Calculated properties

Calculations on Na$_{2}$CaHgF$_{6}$ (space group R3) with r2SCAN shifted to the HSE06 gap yield an absorption threshold for vertical transitions at α = 1 μm⁻¹ of 5.48 eV, a calculated absorption onset relative to the band gap of 0.36 eV, an absorption threshold for vertical transitions at α = 10 μm⁻¹ of 6.29 eV, a direct contribution to the absorption coefficient at 589 nm of 0.00 per μm and a limiting efficiency of a 0.5-micrometre-thick solar cell based on the direct absorption spectrum of 0.0 %. With r²SCAN, we obtain for Sr2CaAu6 (space group P6/mmm) an unscreened plasma frequency of 5.10 eV, a square root of the mean-square Fermi velocity of 8.98 ×10⁵ m/s, a bulk resistivity × electron mean free path of 17.8 ×10⁻¹⁶ Ω m², a ħω_p,min of 4.04 eV, a plasma frequency along the direction where it is highest of 5.56 eV and a ρλ product along the best axis of 15.3 ×10⁻¹⁶ Ω m². With r²SCAN, we obtain for MgAu5Zn (space group P4/mmm) (remark: metallic, and in good metals electrons carry most of the heat) a K/μ of 6.56, a speed of sound (longitudinal) of 3.17 km/s, a speed of sound (transverse waves) of 1.13 km/s, an average acoustic velocity of 1.28 km/s, a θ$_{Debye}$ of 146 K and a κ$_{ph}$,min of 0.44 W/(m·K). Calculations on Cs$_{6}$RaBr$_{8}$ (space group R-3) with HSE06 yield a calculated band gap E$_{g}$ of 5.28 eV. With r²SCAN, we obtain for Ti$_{8}$IrSi$_{2}$ (space group C2/m) a density of states at the Fermi energy of 0.95 per eV per atom. Calculations on CsYTeSe (space group R3m) with r2SCAN + SOC yield a magnitude of the valence-band spin splitting of 1 meV and a SOC-induced conduction-band spin splitting of 0.00 meV. With r2SCAN + SOC, we obtain for Mn$_{5}$As (space group Cmmm) a magnetic anisotropy constant K of 0.055 MJ/m³, a magnetocrystalline anisotropy energy of 0.0059 meV per magnetic atom and a magnetization due to electron spin of 0.40 T. Calculations on ScZrSi (space group P4/nmm) with r²SCAN yield a size of the Zr NMR quadrupolar coupling C$_{Q}$ of 19.8 MHz, a highest pure quadrupole resonance frequency of zirconium of 5.94 MHz, a principal EFG component V$_{zz}$ at the Si site of -1.21 ×10²¹ V/m² and a Si-site field-gradient asymmetry parameter of 0.00. Calculations on K$_{2}$S$_{5}$ (space group P2$_{1}$2$_{1}$2$_{1}$) with r2SCAN+rVV10 yield a rate of change of the band gap with pressure of -35.6 meV/GPa, a calculated hydrostatic deformation potential of the gap (dE_g/dlnV) of 0.64 eV, a calculated derivative of the smallest direct gap with respect to ln V of 0.76 eV and a hydrostatic bulk modulus of 17.9 GPa. With r2SCAN+rVV10, we obtain for Ag$_{2}$HgSnS$_{4}$ (space group Pmn2$_{1}$) a principal EFG component V$_{zz}$ at the Ag site of 3.43 ×10²¹ V/m², an Ag-site field-gradient asymmetry parameter of 0.93, a principal EFG component V$_{zz}$ at the Sn site of 1.36 ×10²¹ V/m² and a Sn-site field-gradient asymmetry parameter of 0.51. With r²SCAN, we obtain for La2PdPt4Sn3 (space group P-4m2) an average Bader charge of La of 1.68 e, an average Bader charge of Pd of -0.37 e, an average Bader charge of Pt of -1.14 e and an average Bader charge of Sn of 0.52 e. Experiment gives BeSe (zincblende, F-43m) a bulk modulus of 92 GPa. With r2SCAN+rVV10, we obtain for BeSe (space group P-3m1) a rate of change of the band gap with pressure of -44.0 meV/GPa, a calculated hydrostatic deformation potential of the gap (dE_g/dlnV) of 1.17 eV, a calculated derivative of the smallest direct gap with respect to ln V of 0.35 eV and a hydrostatic bulk modulus of 26.6 GPa. Calculations on MnNp$_{2}$I$_{8}$ (space group C2/m) with r2SCAN+U+rVV10 yield a Mn local moment of 4.62 μB and a Np local moment of 3.85 μB. With r²SCAN, we obtain for NbNi5Ga4 (space group P4/mmm) an avg. Bader vol. (Nb) of 14.4 Å^3, an avg. Bader vol. (Ni) of 12.4 Å^3 and an avg. Bader vol. (Ga) of 11.8 Å^3. With r2SCAN+rVV10, we obtain for La$_{3}$NbSb$_{5}$ (space group P6$_{3}$/mcm) an avg. Bader vol. (La) of 22.7 Å^3, an avg. Bader vol. (Nb) of 17.1 Å^3 and an avg. Bader vol. (Sb) of 32.7 Å^3. With r²SCAN, we obtain for Mg$_{2}$AgAu$_{4}$Al (space group R-3m) a mean imaginary dielectric constant ε₂ due to interband transitions at wavelengths of 800 to 2500 nm of 39. Calculations on Nd$_{3}$TaO$_{7}$ (space group Cmcm) with r²SCAN yield an energy spacing of the two uppermost valence bands of 0.07 eV. Calculations on CuPO$_{4}$ (space group I-4) with r²SCAN yield a m$_{e}$* of 5.80 mₑ. Calculations on Cs$_{2}$Y$_{2}$PuS$_{6}$ (space group C2/m) with r2SCAN+rVV10 shifted to the HSE06 gap yield a calculated absorption onset relative to the band gap of 0.12 eV, an absorption threshold for vertical transitions at α = 10 μm⁻¹ of 3.20 eV, a direct contribution to the absorption coefficient at 589 nm of 0.00 per μm and a limiting efficiency of a 0.5-micrometre-thick solar cell based on the direct absorption spectrum of 11.4 %. With r²SCAN, we obtain for Ni$_{2}$Cu$_{8}$Au (space group C2/m) a formation enthalpy of 0.02 eV atom⁻¹. Calculations on La$_{2}$ScIn$_{2}$ (space group Immm) with r²SCAN yield a magnetization of 0.11 T and a Fermi-level spin polarization of 19 %. With r2SCAN+rVV10, we obtain for LiSn(NH$_{2}$)$_{3}$ (space group P2$_{1}$/c) a volume per atom of 10.5 Å³/atom. Calculations on HfSn$_{2}$ (space group Cmcm) with r²SCAN yield a principal EFG component V$_{zz}$ at the Hf site of -2.03 ×10²¹ V/m², a Hf-site field-gradient asymmetry parameter of 0.52, a size of the Hf NMR quadrupolar coupling C$_{Q}$ of 165 MHz and a highest pure quadrupole resonance frequency of hafnium of 34.4 MHz. Calculations on Zn$_{7}$Ga$_{3}$ (space group P-1) with r²SCAN yield a spectral position of the reflectivity minimum of 650 nm and a reflectance at the dip of 75 %.